| Compound | Space group | Case | Functional | Result |
|---|---|---|---|---|
| rock-salt GaTe | Fm-3m | Cd substituting for Ga, 1 in 16 | r2SCAN | lattice constant a 5.879 Å; mean distance from the doped site to its 6 nearest neighbours 2.980 Å; change in volume per atom 0.702 % |
| CsKZn$_2$P$_2$ | C2/m | - | r2SCAN | lattice constant a 7.059 Å; lattice constant b 4.077 Å; lattice constant c 10.93 Å; density 3.852 g/cm³; mean distance to the nearest neighbour 2.771 Å; mean distance from P to its 3 nearest neighbours 2.353 Å |
| Ru3CoNi2Al6 | Amm2 | - | r2SCAN | lattice constant a 2.963 Å; lattice constant b 5.881 Å; lattice constant c 17.21 Å |
| ZrRuIrAl | F-43m | Pd substituting for Ru, 1 in 8 | r2SCAN | lattice constant a 6.296 Å; mean distance from the doped site to its 8 nearest neighbours 2.742 Å; change in volume per atom 0.584 % |
| Y2CoIn8 | Cmmm | - | r2SCAN | lattice constant a 6.444 Å; lattice constant b 6.475 Å; lattice constant c 12.08 Å |
| Zr$_6$C$_5$ | C2/m | - | r2SCAN | lattice constant a 5.787 Å; lattice constant b 10.00 Å; lattice constant c 5.786 Å; density 6.394 g/cm³; mean distance to the nearest neighbour 2.272 Å; β of the conventional cell 109.6 ° |
| Hf$_3$Nb$_2$Mo$_3$C$_4$ | P3m1 | Fe atom occupying a Mo lattice site (site 2 of 3), on 1 of 12 sublattice sites | r2SCAN | lattice constant a 3.133 Å; lattice constant c 19.91 Å; mean distance from the doped site to its 6 nearest neighbours 2.200 Å; change in volume per atom -0.131 % |
| Hf$_2$FeIr | P4/mmm | Zn atom occupying a Fe lattice site, on 1 of 8 sublattice sites | r2SCAN | lattice constant a 4.553 Å; lattice constant c 3.245 Å; mean distance from the doped site to its 8 nearest neighbours 2.838 Å; change in volume per atom 0.768 % |
| Zr$_6$FeSb$_2$ | P$\bar{6}$2m | Ti atom occupying a Zr lattice site (13-fold site), doped with 8.33% titanium | r2SCAN | lattice constant a 7.783 Å; lattice constant c 3.596 Å; mean distance from the doped site to its 13 nearest neighbours 3.194 Å; change in volume per atom -1.281 % |
| Ti$_4$FeNi | - | (110) slab, with a thickness of about 8 Å | PBEsol | lattice constant a 4.182 Å; lattice constant b 9.508 Å; mean distance to the nearest neighbour 2.430 Å; height between the outermost atoms 6.221 Å |
| Pb$_4$Sn$_4$Se$_3$Te$_5$ | Cm | Tl atom occupying a Pb lattice site (site 2 of 3), doped with 25% thallium | r2SCAN | lattice constant a 15.41 Å; lattice constant b 8.906 Å; lattice constant c 7.793 Å; mean distance from the doped site to its 6 nearest neighbours 3.268 Å; change in volume per atom -1.241 % |
| HfMoAs | P31m | - | r2SCAN | lattice constant a 7.087 Å; lattice constant c 3.475 Å |